{"formula": "the reaction Al(N(CH3)2)2(Cp)* → Al(N(CH3)2)2* + (Cp)* on Al/Rh-terminated RhAl(110)", "xc": "rev-vdW-DF2", "remark": "an earlier saddle may be higher", "r(Al···C) of the scissile bond in the transition structure [Å]": 3.31, "imaginary frequency of the transition state (magnitude, rigid slab) [cm⁻¹]": 99, "net adsorbate charge at the transition state from Bader analysis [e]": -0.02, "ZPVE correction to the forward barrier height [eV]": -0.06}
{"formula": "Al(C2H5)Cl* decomposition to AlCl* + C2H5* on an Al-terminated γ-TiAl(110) slab", "xc": "rev-vdW-DF2", "r(Al···C) of the scissile bond in the transition structure [Å]": 2.60, "imaginary frequency of the transition state (magnitude, rigid slab) [cm⁻¹]": 57, "net adsorbate charge at the transition state from Bader analysis [e]": -0.95, "ZPVE correction to the forward barrier height [eV]": -0.02}
{"formula": "reaction Al(C2H5)3Cl* + RuCl(CO)3* → Al(C2H5)2Cl* + Ru(C2H5)Cl(CO)3* on the Al-terminated RuAl(100) surface", "xc": "rev-vdW-DF2", "remark": "the barrier may be too low, as DFT didn't follow the whole path; the barrier may be far too high, as the path may not begin at the reactant's lowest pose; an earlier saddle may be higher", "r(Al···C) of the scissile bond in the transition structure [Å]": 2.80, "TS C···Ru distance (bond formation) [Å]": 2.95, "imaginary frequency of the transition state (magnitude, rigid slab) [cm⁻¹]": 122, "net adsorbate charge at the transition state from Bader analysis [e]": -2.63, "ZPVE correction to the forward barrier height [eV]": -0.04}
{"formula": "the reaction AlH(CH3)2Cl* + TaCl4* → Ta(CH3)Cl4* + AlH(CH3)Cl* on Al-terminated Al3Ta(110)", "xc": "rev-vdW-DF2", "remark": "the saddle is only one stage's, and another may be higher; the barrier may be too low, as DFT didn't follow the whole path; DFT didn't follow the whole path", "r(Al···C) of the scissile bond in the transition structure [Å]": 2.50, "TS C···Ta distance (bond formation) [Å]": 2.60, "imaginary frequency of the transition state (magnitude, rigid slab) [cm⁻¹]": 130, "net adsorbate charge at the transition state from Bader analysis [e]": -2.98, "ZPVE correction to the forward barrier height [eV]": -0.04}
{"formula": "reaction Al(CH3)2(Cp)* → Al(CH3)2* + (Cp)* on Al/Sc-terminated Al3Sc(111)", "xc": "rev-vdW-DF2", "r(Al···C) of the scissile bond in the transition structure [Å]": 2.56, "imaginary frequency of the transition state (magnitude, rigid slab) [cm⁻¹]": 90, "net adsorbate charge at the transition state from Bader analysis [e]": -0.56, "ZPVE correction to the forward barrier height [eV]": 0.00}
{"formula": "the reaction Al(CH3CH(CH2)CH3)(Cp)* → Al(Cp)* + CH3CH(CH2)CH3* on Al/Co-terminated CoAl(110)", "xc": "rev-vdW-DF2", "remark": "a much lower path may exist", "r(Al···C) of the scissile bond in the transition structure [Å]": 2.39, "imaginary frequency of the transition state (magnitude, rigid slab) [cm⁻¹]": 145, "net adsorbate charge at the transition state from Bader analysis [e]": 0.48, "ZPVE correction to the forward barrier height [eV]": -0.02}
{"formula": "the reaction Al(C2H5)Cl* → AlCl* + C2H5* on Al/Ni-terminated NiAl(110)", "xc": "rev-vdW-DF2", "r(Al···C) of the scissile bond in the transition structure [Å]": 3.05, "imaginary frequency of the transition state (magnitude, rigid slab) [cm⁻¹]": 40, "net adsorbate charge at the transition state from Bader analysis [e]": 0.04, "ZPVE correction to the forward barrier height [eV]": -0.03}
{"formula": "the reaction Al(CH3)2F* → Al(CH3)F* + CH3* on Al-terminated Al3Ti(110)", "xc": "rev-vdW-DF2", "r(Al···C) of the scissile bond in the transition structure [Å]": 2.47, "imaginary frequency of the transition state (magnitude, rigid slab) [cm⁻¹]": 33, "net adsorbate charge at the transition state from Bader analysis [e]": -1.17, "ZPVE correction to the forward barrier height [eV]": 0.01}
{"formula": "reaction Al(C2H5)2(Cp)* → Al(C2H5)(Cp)* + C2H5* on Al-terminated θ-CuAl2(001)", "xc": "rev-vdW-DF2", "r(Al···C) of the scissile bond in the transition structure [Å]": 2.58, "imaginary frequency of the transition state (magnitude, rigid slab) [cm⁻¹]": 48, "net adsorbate charge at the transition state from Bader analysis [e]": -1.60, "ZPVE correction to the forward barrier height [eV]": 0.00}
{"formula": "the reaction Al(acac)(CH3)* → Al(acac)* + CH3* on Mo(111)", "case": "acac: acetylacetonate", "xc": "rev-vdW-DF2", "r(Al···C) of the scissile bond in the transition structure [Å]": 3.07, "imaginary frequency of the transition state (magnitude, rigid slab) [cm⁻¹]": 190, "net adsorbate charge at the transition state from Bader analysis [e]": -1.14, "ZPVE correction to the forward barrier height [eV]": -0.06}
{"formula": "reaction Al(C2H5)(Cp)* → Al(C2H5)* + (Cp)* on Al/Ir-terminated IrAl(110)", "xc": "rev-vdW-DF2", "remark": "the barrier may be too low, as DFT didn't follow the whole path", "r(Al···C) of the scissile bond in the transition structure [Å]": 4.60, "imaginary frequency of the transition state (magnitude, rigid slab) [cm⁻¹]": 20, "net adsorbate charge at the transition state from Bader analysis [e]": 0.15, "ZPVE correction to the forward barrier height [eV]": -0.02}